compound; symmetry; system; functional; result
Na2Fe2OSe2; I4/mmm; -; PBEsol+DMFT; "largest long-lived d-shell local moment in the paramagnetic state 3.547 μ_B; maximum instantaneous local moment of a d shell 3.600 μ_B"
NbRuSi₂; #129; -; PBEsol+DMFT; "largest long-lived d-shell local moment in the paramagnetic state 0.112 μ_B; maximum instantaneous local moment of a d shell 1.720 μ_B; quasiparticle mass enhancement 1/Z 1.122"
Heusler NbCo2Al; Fm-3m; +1.5% shear strain between [001] and [110]; PBEsol+DMFT; "largest long-lived d-shell local moment in the paramagnetic state 0.572 μ_B; maximum instantaneous local moment of a d shell 1.709 μ_B; quasiparticle mass enhancement 1/Z 2.074"
Ni2Ga2Sn; P-3m1; -3% biaxial strain in the (0001) plane; PBEsol+DMFT; "largest long-lived d-shell local moment in the paramagnetic state 0.000 μ_B; maximum instantaneous local moment of a d shell 0.942 μ_B; quasiparticle mass enhancement 1/Z 1.109"
TiSiC₂; #115; pressure: 10 GPa; PBEsol+DMFT; "largest long-lived d-shell local moment in the paramagnetic state 0.000 μ_B; maximum instantaneous local moment of a d shell 1.445 μ_B"
BaSrMnWO₆; #216; -; PBEsol+DMFT; "largest long-lived d-shell local moment in the paramagnetic state 4.791 μ_B; maximum instantaneous local moment of a d shell 4.812 μ_B"
LiNi₂Ge; #71; -; PBEsol+DMFT; "largest long-lived d-shell local moment in the paramagnetic state 0.091 μ_B; maximum instantaneous local moment of a d shell 0.957 μ_B; quasiparticle mass enhancement 1/Z 1.340"
Ni₂Cl₅F₃; #8; using the Pd₂Cl₅F₃ cell parameters; PBEsol+DMFT; "largest long-lived d-shell local moment in the paramagnetic state 1.621 μ_B; maximum instantaneous local moment of a d shell 1.760 μ_B"
Sc₃TiAu₄; #123; using the Sc₃TiIr₄ cell parameters; PBEsol+DMFT; "largest long-lived d-shell local moment in the paramagnetic state 0.429 μ_B; maximum instantaneous local moment of a d shell 1.727 μ_B; quasiparticle mass enhancement 1/Z 1.151"
IrPdSi; #216; -; PBEsol+DMFT; "largest long-lived d-shell local moment in the paramagnetic state 0.012 μ_B; maximum instantaneous local moment of a d shell 0.784 μ_B; quasiparticle mass enhancement 1/Z 1.010"
V₂SSeTe₂; #160; -; PBEsol+DMFT; "largest long-lived d-shell local moment in the paramagnetic state 0.749 μ_B; maximum instantaneous local moment of a d shell 1.978 μ_B; quasiparticle mass enhancement 1/Z 1.729"
TiHfS₂Se₂; #164; pressure: 6 GPa; PBEsol+DMFT; "largest long-lived d-shell local moment in the paramagnetic state 0.023 μ_B; maximum instantaneous local moment of a d shell 1.476 μ_B; quasiparticle mass enhancement 1/Z 1.070"
Mn₂IrB₂; #65; -; PBEsol+DMFT; "largest long-lived d-shell local moment in the paramagnetic state 2.243 μ_B; maximum instantaneous local moment of a d shell 2.792 μ_B"
VCl₂; #12; +1.5% [010]/[001] shear strain; PBEsol+DMFT; "largest long-lived d-shell local moment in the paramagnetic state 2.964 μ_B; maximum instantaneous local moment of a d shell 3.044 μ_B"
ordered MnS₀.₄Te₀.₆; #160; using the Zn₅S₂Te₃ cell parameters; PBEsol+DMFT; "largest long-lived d-shell local moment in the paramagnetic state 4.346 μ_B; maximum instantaneous local moment of a d shell 4.402 μ_B"
Ag3TiAl4; P4/mmm; -; PBEsol+DMFT; "largest long-lived d-shell local moment in the paramagnetic state 0.214 μ_B; maximum instantaneous local moment of a d shell 1.629 μ_B; quasiparticle mass enhancement 1/Z 1.091"